With DFT (PBEsol), we obtain for a P atom occupying a Si lattice site (site 1 of 5) in 15R-silicon carbide (space group No. 160) (1 in 20) a lattice constant a of 3.078 Å, a lattice constant c of 37.66 Å, a mean distance from the doped site to its 4 nearest neighbours of 1.832 Å and a change in volume per atom of -0.503 %.
With DFT (PBEsol), we obtain for delafossite AuAlO₂ (space group No. 166) a lattice constant a of 2.898 Å, a lattice constant c of 18.26 Å, a density of 9.600 g/cm³, a mean distance to the nearest neighbour of 1.966 Å and a shortest distance between two atoms of 1.922 Å.
With PBE+D3(BJ), we obtain for As substituting for Te in Te2S (space group C2) (1 in 16) (remark: doubtful: it includes the strain energy of another functional's geometry) a substitution energy of 0.18 eV.
In experiments on GaAs (F-43m), the longitudinal speed of sound is 5.24 km/s, the transverse speed of sound is 3.35 km/s (300 K) and the Debye temperature is 345 K (zincblende, 0 K, from elastic constants). With PBE+D3, we obtain for zinc-blende GaAs (space group F-43m) a longitudinal speed of sound in a polycrystal of 4.922 km/s, a transverse speed of sound in a polycrystal of 2.865 km/s and an elastic Debye temperature of 329.7 K.